| Compound | Space group | System | Method | Result |
|---|---|---|---|---|
| CoNiPt2 | Pmm2, #25 | - | EAM (force field) | cell volume per atom 12.7 Å³/atom |
| TiVO4 | Pmn21, #31 | - | DFT (PBEsol) | total magnetic moment per atom 0.17 Bohr magnetons per atom |
| Hf5Os4Co | P4/mmm | -3% biaxial strain in the (001) plane | PBEsol+SOC | average DOS within approximately ±0.2 eV of the Fermi level 0.404 states/eV per atom; largest local magnetic moment (spin contribution) 0.876 Bohr magnetons; magnitude of the largest atomic orbital magnetic moment 0.060 Bohr magnetons |
| Mn2Co3Si | Cmmm, #65 | - | r2SCAN meta-GGA | average DOS within approximately ±0.4 eV of the Fermi level 0.595 states/eV per atom; spin polarisation near the Fermi level 22.03 %; largest local magnetic moment (spin contribution) 3.392 Bohr magnetons |
| Cl | Pbca, #61 | under 4 GPa | r2SCAN+rVV10 | reciprocal of the direction-averaged inverse hole effective mass 1.607 m0 |
| HfWSe4 | P2/m | - | rVV10 | cell volume per atom 23.2 Å³/atom |
| ordered Ga0.2Al0.8N | I4/m, #87 | [100] axis strained uniaxially by -3% | PET-MAD-S 1.6 (machine-learned potential) | cell volume per atom 8.4 Å³/atom |
| Sc2Cu2Al2InSn | Cmmm, #65 | ε_biax = +2.25% in the (100) plane, all other strains zero | DFT (PBEsol) | average DOS within approximately ±0.2 eV of the Fermi level 0.460 states/eV per atom; strain-induced change in total energy 10.98 meV/atom; mean in-plane normal stress in the tension-positive convention 4.232 GPa |